First-principles data

Crystal & Space group & System & Functional & Remark & Result \\
\hline
cobalt disilicide & - & close-packed ledge of type A, with a fourfold microfacet, on (111)-oriented surfaces, unreconstructed fluorite lattice, single-height step modelled by a stepped (112) surface, terraces 8.7 Å across capped by a whole Si-Co-Si triple layer, third most favourable edge in PBEsol with chemical potentials halfway between their limits, 4-coordinate Co as the most undercoordinated atom, 1 Si atom missing per repeat compared with the bulk and terraces & RPBE on rescaled PBEsol geometries & the same calculation in r2SCAN+rVV10 missed its lab check & step energy per repeat unit at the midpoint of the pure-element chemical potential limits 1152 meV; step energy per unit length at chemical potentials midway between the pure-element limits 302.6 meV/Å; formation energy per step period at the chemical potential of elemental cobalt 834 meV; formation energy per step period at the chemical potential of elemental silicon 1470 meV \\
scandium trialuminide & - & close-packed B-type step (triangular microfacet) on the (111) surface, L12 structure, unreconstructed, one layer high, from the vicinal (332) surface with terraces 13.3 Å wide, second lowest-energy edge termination in PBEsol at midway chemical potentials, whose least coordinated atom is Sc with 7 neighbours, with 0.33 more Sc atoms per period than the crystal and its terraces would have & LDA on rescaled PBEsol geometries & the same calculation in r2SCAN+rVV10 missed its lab check & step energy per repeat unit at the midpoint of the pure-element chemical potential limits 652 meV; step energy per unit length at chemical potentials midway between the pure-element limits 114.1 meV/Å; formation energy per step period at the chemical potential of elemental aluminum 984 meV; formation energy per step period at the chemical potential of elemental scandium 320 meV \\
nickel disilicide & - & close-packed B-type step (triangular microfacet) on the (111) surface, fluorite structure, unreconstructed, full Si-Ni-Si trilayer termination, stoichiometric single-layer step on vicinal (331), terrace width 7.7 Å, most stable edge in PBEsol at midpoint chemical potentials, lowest-coordinated edge atom 6-fold Ni & DFT-PBEsol & the same calculation in r2SCAN+rVV10 missed its lab check & formation energy per step-edge period 424 meV; step formation energy β per unit length 111.1 meV/Å \\
elemental ruthenium & P63/mmc & step running along the [0001] direction on the (10-10) facet, single-height step modelled by the stepped (3-1-20) surface without reconstruction, terraces 6.7 Å across ending in two closely spaced planes, edge termination most favoured by PBEsol, whose most undercoordinated atom is 7-coordinate Ru & LDA on rescaled PBEsol geometries & the same calculation in r2SCAN+rVV10 missed its lab check & formation energy per step-edge period 1173 meV; step formation energy β per unit length 278.0 meV/Å \\
moly disilicide & - & step running along the [1-10] direction on the (110) facet, C11b structure, unreconstructed, one layer high, from the vicinal (2 2 -1) surface with terraces 15.6 Å wide, second lowest-energy edge termination in PBEsol at midway chemical potentials, whose least coordinated atom is Si with 5 neighbours, stoichiometric & DFT-PBEsol & the same calculation in r2SCAN+rVV10 missed its lab check & formation energy per step-edge period 771 meV; step formation energy β per unit length 170.8 meV/Å \\
RuAl & Pm-3m & step along [011] on the Al-ended (100) surface, unreconstructed, one layer high, from the vicinal (3 -1 1) surface with terraces 6.3 Å wide, second lowest-energy edge termination in PBEsol at midway chemical potentials, whose least coordinated atom is Al with 4 neighbours, with 1 more Al atom per period than the crystal and its terraces would have & RPBE on rescaled PBEsol geometries & the same calculation in r2SCAN+rVV10 missed its lab check & step energy per repeat unit at the midpoint of the pure-element chemical potential limits 1764 meV; step energy per unit length at chemical potentials midway between the pure-element limits 413.0 meV/Å; formation energy per step period at the chemical potential of elemental ruthenium 2393 meV; formation energy per step period at the chemical potential of elemental aluminum 1135 meV \\
copper & Fm-3m & [11-2]-oriented open step edge on the (111) face, no reconstruction, monolayer-high, from the (465) vicinal surface with 12.6 Å wide terraces & LDA on rescaled PBEsol geometries & the same calculation in r2SCAN+rVV10 missed its lab check & formation energy per step-edge period 647 meV; step formation energy β per unit length 149.9 meV/Å \\
iridium & Fm-3m & step running along the [011] direction on the (100) facet, no reconstruction, monolayer-high, from the (7 -1 1) vicinal surface with 9.5 Å wide terraces & r2SCAN+rVV10 on rescaled PBEsol geometries & this method missed its lab check & formation energy per step-edge period 197 meV; step formation energy β per unit length 72.5 meV/Å \\